First-principles data

* gas-phase reaction GaEt3(py) → GaEt3 + pyridine, py: pyridine: a collision-limit estimate on CCSD(T)//PBE0-D3(BJ) (remark: not checked against measurements) upper limit of log10 k∞ (k∞ in s⁻¹) at 200 °C 9.0, upper limit of log10 k∞ (k∞ in s⁻¹) at 300 °C 10.7, upper limit of log10 k∞ (k∞ in s⁻¹) at 400 °C 11.8
* gas-phase reaction Y(acnac)3 → Y(acnac)2 + acnac, acnac: 4-methylamino-3-penten-2-onato: a collision-limit estimate on ωB97M(2)//PBE0-D3(BJ) (remark: not checked against measurements; the functionals disagree widely) upper limit of log10 k∞ (k∞ in s⁻¹) at 200 °C -35.6, upper limit of log10 k∞ (k∞ in s⁻¹) at 300 °C -25.7, upper limit of log10 k∞ (k∞ in s⁻¹) at 400 °C -18.7
* gas-phase reaction Si(allyl)Cl3 → SiCl3 + allyl: a collision-limit estimate on r2SCAN-D4//PBE0-D3(BJ) (remark: not checked against measurements) upper limit of log10 k∞ (k∞ in s⁻¹) at 200 °C -12.3, upper limit of log10 k∞ (k∞ in s⁻¹) at 300 °C -6.8, upper limit of log10 k∞ (k∞ in s⁻¹) at 400 °C -3.0
* the gas-phase reaction ReCp(C2H4)(CO)2 → ReCp(CO)2 + C2H4: a collision-limit estimate on PBE0-D3(BJ) (remark: not checked against measurements) upper limit of log10 k∞ (k∞ in s⁻¹) at 200 °C -6.3, upper limit of log10 k∞ (k∞ in s⁻¹) at 300 °C -1.9, upper limit of log10 k∞ (k∞ in s⁻¹) at 400 °C 1.1
* gas-phase reaction [YPh3]2 → 2 YPh3: a collision-limit estimate on PBE0-D3(BJ) (remark: not checked against measurements) upper limit of log10 k∞ (k∞ in s⁻¹) at 200 °C -10.4, upper limit of log10 k∞ (k∞ in s⁻¹) at 300 °C -4.8, upper limit of log10 k∞ (k∞ in s⁻¹) at 400 °C -0.9
* gas-phase reaction CoCl2(NH2Me) → CoCl2 + MeNH2: a collision-limit estimate on ωB97M-V//PBE0-D3(BJ) (remark: not checked against measurements) upper limit of log10 k∞ (k∞ in s⁻¹) at 200 °C 4.1, upper limit of log10 k∞ (k∞ in s⁻¹) at 300 °C 6.3, upper limit of log10 k∞ (k∞ in s⁻¹) at 400 °C 7.8
* gas-phase reaction Ta(SiH3)Cl4 → TaCl4 + SiH3: a collision-limit estimate on ωB97M(2)//PBE0-D3(BJ) (remark: not checked against measurements) upper limit of log10 k∞ (k∞ in s⁻¹) at 200 °C -3.2, upper limit of log10 k∞ (k∞ in s⁻¹) at 300 °C 0.4, upper limit of log10 k∞ (k∞ in s⁻¹) at 400 °C 2.9
* the gas-phase reaction MnCp(CO)2(PMe3) → MnCp(CO)(PMe3) + CO: a collision-limit estimate on CCSD(T)//PBE0-D3(BJ) (remark: not checked against measurements) upper limit of log10 k∞ (k∞ in s⁻¹) at 200 °C -5.0, upper limit of log10 k∞ (k∞ in s⁻¹) at 300 °C -0.7, upper limit of log10 k∞ (k∞ in s⁻¹) at 400 °C 2.3
* gas-phase reaction P(OtBu)3 → P(OtBu)2 + OtBu: a collision-limit estimate on PBE0-D3(BJ) (remark: not checked against measurements) upper limit of log10 k∞ (k∞ in s⁻¹) at 200 °C -18.5, upper limit of log10 k∞ (k∞ in s⁻¹) at 300 °C -11.6, upper limit of log10 k∞ (k∞ in s⁻¹) at 400 °C -6.8
* gas-phase reaction TaCl4(OiPr) → TaCl4 + OiPr: a collision-limit estimate on CCSD(T)//PBE0-D3(BJ) (remark: not checked against measurements) upper limit of log10 k∞ (k∞ in s⁻¹) at 200 °C -26.3, upper limit of log10 k∞ (k∞ in s⁻¹) at 300 °C -18.3, upper limit of log10 k∞ (k∞ in s⁻¹) at 400 °C -12.6
* gas-phase reaction Fe(CO)4(N2) → Fe(CO)3(N2) + CO: a collision-limit estimate on ωB97M(2)//PBE0-D3(BJ) (remark: not checked against measurements; far from the other functionals; a ground state's spin is unsure) upper limit of log10 k∞ (k∞ in s⁻¹) at 200 °C -3.8, upper limit of log10 k∞ (k∞ in s⁻¹) at 300 °C 0.3, upper limit of log10 k∞ (k∞ in s⁻¹) at 400 °C 3.2
* gas-phase reaction SiCl3(Me-amd) → SiCl3 + Me-amd, Me-amd: N,N'-dimethylacetamidinato: a collision-limit estimate on ωB97M-V//PBE0-D3(BJ) (remark: not checked against measurements) upper limit of log10 k∞ (k∞ in s⁻¹) at 200 °C -27.0, upper limit of log10 k∞ (k∞ in s⁻¹) at 300 °C -18.7, upper limit of log10 k∞ (k∞ in s⁻¹) at 400 °C -12.9
* gas-phase reaction Pt(CO)3 → Pt(CO)2 + CO: a collision-limit estimate on PBE0-D3(BJ) (remark: not checked against measurements) upper limit of log10 k∞ (k∞ in s⁻¹) at 200 °C 6.6, upper limit of log10 k∞ (k∞ in s⁻¹) at 300 °C 8.5, upper limit of log10 k∞ (k∞ in s⁻¹) at 400 °C 9.9
* gas-phase reaction W(NMe2)5 → W(NMe2)4 + NMe2: a collision-limit estimate on PBE0-D3(BJ) (remark: not checked against measurements) upper limit of log10 k∞ (k∞ in s⁻¹) at 200 °C -0.2, upper limit of log10 k∞ (k∞ in s⁻¹) at 300 °C 3.2, upper limit of log10 k∞ (k∞ in s⁻¹) at 400 °C 5.7
* gas-phase reaction V(SiMe3)Cl3 → VCl3 + SiMe3: a collision-limit estimate on PBE0-D3(BJ) (remark: not checked against measurements) upper limit of log10 k∞ (k∞ in s⁻¹) at 200 °C 1.6, upper limit of log10 k∞ (k∞ in s⁻¹) at 300 °C 4.7, upper limit of log10 k∞ (k∞ in s⁻¹) at 400 °C 6.8
* the gas-phase reaction Sn(EtCp)2 → Sn(EtCp) + EtCp: a collision-limit estimate on ωB97M-V//PBE0-D3(BJ) (remark: not checked against measurements) upper limit of log10 k∞ (k∞ in s⁻¹) at 200 °C -8.2, upper limit of log10 k∞ (k∞ in s⁻¹) at 300 °C -3.2, upper limit of log10 k∞ (k∞ in s⁻¹) at 400 °C 0.4
* gas-phase reaction BMe2(tBu) → BMe2 + tBu: a collision-limit estimate on ωB97M(2)//PBE0-D3(BJ) (remark: not checked against measurements) upper limit of log10 k∞ (k∞ in s⁻¹) at 200 °C -23.6, upper limit of log10 k∞ (k∞ in s⁻¹) at 300 °C -16.0, upper limit of log10 k∞ (k∞ in s⁻¹) at 400 °C -10.6
* gas-phase reaction SiH3(vinyl) → SiH3 + vinyl: a collision-limit estimate on ωB97M-V//PBE0-D3(BJ) (remark: not checked against measurements) upper limit of log10 k∞ (k∞ in s⁻¹) at 200 °C -26.2, upper limit of log10 k∞ (k∞ in s⁻¹) at 300 °C -18.4, upper limit of log10 k∞ (k∞ in s⁻¹) at 400 °C -12.9
* gas-phase reaction [Ba(NMe2)2]2 → 2 Ba(NMe2)2: a collision-limit estimate on ωB97M-V//PBE0-D3(BJ) (remark: not checked against measurements) upper limit of log10 k∞ (k∞ in s⁻¹) at 200 °C -5.5, upper limit of log10 k∞ (k∞ in s⁻¹) at 300 °C -1.2, upper limit of log10 k∞ (k∞ in s⁻¹) at 400 °C 1.7
* gas-phase reaction TiCl3(OAc) → TiCl3 + OAc: a collision-limit estimate on PBE0-D3(BJ) (remark: not checked against measurements) upper limit of log10 k∞ (k∞ in s⁻¹) at 200 °C -21.7, upper limit of log10 k∞ (k∞ in s⁻¹) at 300 °C -14.6, upper limit of log10 k∞ (k∞ in s⁻¹) at 400 °C -9.6
* the gas-phase reaction SnMe3(iPr-amd) → SnMe3 + iPr-amd, iPr-amd: N,N'-diisopropylacetamidinato: a collision-limit estimate on ωB97M(2)//PBE0-D3(BJ) (remark: not checked against measurements) upper limit of log10 k∞ (k∞ in s⁻¹) at 200 °C -14.0, upper limit of log10 k∞ (k∞ in s⁻¹) at 300 °C -8.0, upper limit of log10 k∞ (k∞ in s⁻¹) at 400 °C -3.7
* gas-phase reaction ZnH(NMe2) → ZnH + NMe2: a collision-limit estimate on ωB97M(2)//PBE0-D3(BJ) (remark: not checked against measurements) upper limit of log10 k∞ (k∞ in s⁻¹) at 200 °C -15.1, upper limit of log10 k∞ (k∞ in s⁻¹) at 300 °C -9.3, upper limit of log10 k∞ (k∞ in s⁻¹) at 400 °C -5.3
* gas-phase reaction MnF2 → MnF + F: a collision-limit estimate on ωB97M(2)//PBE0-D3(BJ) (remark: not checked against measurements) upper limit of log10 k∞ (k∞ in s⁻¹) at 200 °C -41.9, upper limit of log10 k∞ (k∞ in s⁻¹) at 300 °C -31.7, upper limit of log10 k∞ (k∞ in s⁻¹) at 400 °C -24.5
* gas-phase reaction Sb(iPr)Cl2 → SbCl2 + iPr: a collision-limit estimate on PBE0-D3(BJ) (remark: not checked against measurements) upper limit of log10 k∞ (k∞ in s⁻¹) at 200 °C -4.1, upper limit of log10 k∞ (k∞ in s⁻¹) at 300 °C 0.0, upper limit of log10 k∞ (k∞ in s⁻¹) at 400 °C 2.9
* gas-phase reaction Nb(NtBu)(NMe2)3 → Nb(NtBu)(NMe2)2 + NMe2: a collision-limit estimate on r2SCAN-D4//PBE0-D3(BJ) (remark: not checked against measurements) upper limit of log10 k∞ (k∞ in s⁻¹) at 200 °C -15.3, upper limit of log10 k∞ (k∞ in s⁻¹) at 300 °C -9.0, upper limit of log10 k∞ (k∞ in s⁻¹) at 400 °C -4.6
* the gas-phase reaction VCl3(OH) → VCl3 + OH: a collision-limit estimate on CCSD(T)//PBE0-D3(BJ) (remark: not checked against measurements; the program warned about an electronic state) upper limit of log10 k∞ (k∞ in s⁻¹) at 200 °C -23.5, upper limit of log10 k∞ (k∞ in s⁻¹) at 300 °C -16.4, upper limit of log10 k∞ (k∞ in s⁻¹) at 400 °C -11.4
* the gas-phase reaction CrO2(OH)2 → CrO2(OH) + OH: a collision-limit estimate on ωB97M(2)//PBE0-D3(BJ) (remark: not checked against measurements) upper limit of log10 k∞ (k∞ in s⁻¹) at 200 °C -23.0, upper limit of log10 k∞ (k∞ in s⁻¹) at 300 °C -15.7, upper limit of log10 k∞ (k∞ in s⁻¹) at 400 °C -10.6
* the gas-phase reaction ZnMe(NHEt) → ZnMe + NHEt: a collision-limit estimate on PBE0-D3(BJ) (remark: not checked against measurements) upper limit of log10 k∞ (k∞ in s⁻¹) at 200 °C -15.7, upper limit of log10 k∞ (k∞ in s⁻¹) at 300 °C -9.8, upper limit of log10 k∞ (k∞ in s⁻¹) at 400 °C -5.6
* the gas-phase reaction InCl3(OMe2) → InCl3 + Me2O: a collision-limit estimate on CCSD(T)//PBE0-D3(BJ) (remark: not checked against measurements) upper limit of log10 k∞ (k∞ in s⁻¹) at 200 °C 6.4, upper limit of log10 k∞ (k∞ in s⁻¹) at 300 °C 8.3, upper limit of log10 k∞ (k∞ in s⁻¹) at 400 °C 9.7
* gas-phase reaction ZnHPh → ZnH + Ph: a collision-limit estimate on r2SCAN-D4//PBE0-D3(BJ) (remark: not checked against measurements) upper limit of log10 k∞ (k∞ in s⁻¹) at 200 °C -17.3, upper limit of log10 k∞ (k∞ in s⁻¹) at 300 °C -11.2, upper limit of log10 k∞ (k∞ in s⁻¹) at 400 °C -6.9
* gas-phase reaction [WBr5]2 → 2 WBr5: a collision-limit estimate on r2SCAN-D4//PBE0-D3(BJ) (remark: not checked against measurements; a ground state's spin is unsure; spin-orbit coupling is treated only roughly; at the collision or kT/h limit) upper limit of log10 k∞ (k∞ in s⁻¹) at 200 °C 13.0, upper limit of log10 k∞ (k∞ in s⁻¹) at 300 °C 13.1
* the gas-phase reaction SBr → S + Br: a collision-limit estimate on PBE0-D3(BJ) (remark: not checked against measurements) upper limit of log10 k∞ (k∞ in s⁻¹) at 200 °C -13.1, upper limit of log10 k∞ (k∞ in s⁻¹) at 300 °C -8.2, upper limit of log10 k∞ (k∞ in s⁻¹) at 400 °C -4.8